Calculated properties

α-CuN3 / AM05 (remark: it relaxed far from the starting structure) / formation energy 0.56 eV per atom; vs experiment: formation enthalpy 67.23 kcal/mol, or 0.7288 eV/atom
Heusler Pd2TiSn (Fm-3m) / DFT (r2SCAN) / formation energy -0.60 eV per atom